We ran r2SCAN on the (310) surface of NbW3 (space group Pm-3n) and found that its γ$_{surf}$ is 3.15 J/m².
When cubic BeAlB (space group F$\bar{4}$3m, cubic) is calculated with HSE06 with spin-orbit coupling where it matters, at 300 K, the electron density-of-states effective mass (HSE06) is 0.63 m₀.
We ran r2SCAN on columbite-type magnesium niobate and found that its κ$_L$ along the highest-κ direction at 300 K (r2SCAN, BTE) is 8.18 W m-1 K-1.
When Te4S (space group C2) is calculated with r2SCAN+rVV10, the κ$_L$ along the highest-κ direction at 300 K (r2SCAN, BTE) is 1.55 W m-1 K-1.
We ran r2SCAN on cubic Lu$_3$Au$_3$Sb$_4$ (space group I$\bar{4}$3d, cubic) and found that its net spin moment is 0.00 μB per atom.
We ran r2SCAN on monoclinic Zr$_8$C$_3$N$_4$ (space group C2/m, monoclinic) and found that its phonon-limited resistivity at 300 K along the most conductive direction (r2SCAN) is 20.39 μΩ cm.
In experiments on Ca3V2O8 (R3c), the formation enthalpy is -3777.9 kJ/mol (298 K). When monoclinic calcium orthovanadate (space group C2/m, monoclinic) is calculated with r2SCAN+rVV10, the ΔH$_f$ is -3.12 eV per atom.
We ran linear response in PBEsol on Sc2ZrMo2C5 (space group R3m) and found that its λ is 1.42.
We ran r2SCAN on Sc4NaB4O2N (space group P-3m1) and found that its average volume per atom is 10.8 A^3/atom.
When TiScCuBSe2 (space group P3m1) (spin-orbit: if heavy) is calculated with anisotropic Eliashberg theory in r2SCAN, the r2SCAN superconducting critical temperature from the anisotropic Eliashberg equations with any spin–orbit coupling (SOC) correction applied is 0.2 K.
We ran HSE06 on tetragonal PZT 50/50 (space group P4mm, tetragonal) and found that its theoretical minimum direct band gap is 3.97 eV, its theoretical E$_g$ (with SOC) is 3.19 eV, its density is 7.81 g/cm^3 and its signed distance to the hull of all other phases (positive above) is 29 meV atom⁻¹.
We ran r2SCAN on HfZr5N8 (space group R-3m) and found that its net spin moment is 0.00 μB per atom.
When orthorhombic Na$_2$PdP$_2$ (space group Cmcm, orthorhombic) is calculated with r2SCAN+rVV10, the density is 3.42 g/cm^3, the signed distance to the hull of all other phases (positive above) is 65 meV atom⁻¹ and the cohesive energy E$_c$ is 3.28 eV per atom.
We ran r2SCAN on Li8Mg4Hg3ZnP8 (space group P-4) and found that its G is 43 GPa and its tensile modulus is 103 GPa.
We ran r2SCAN on hexagonal HfNiGa (space group P$\bar{6}$2m, hexagonal) and found that its G is 93 GPa and its tensile modulus is 234 GPa.
We ran PBEsol on CaPd (space group Cmcm) and found that its density is 5.40 g/cm^3, its signed distance to the hull of all other phases (positive above) is 8 meV atom⁻¹ and its D(E$_F$) is 0.35 per eV per atom.